Rb1 Se4 V2 in Pnnm | r2SCAN+rVV10 | density 4.77 g/cm³ | energy above competing phases 69 meV/atom | cohesive energy 4.10 eV/atom
Re1 Si1 Ta1 in Ima2 | DFT (r2SCAN) | density 14.71 g/cm³ | cohesive energy 7.27 eV/atom | states at Fermi level 0.265 per eV per atom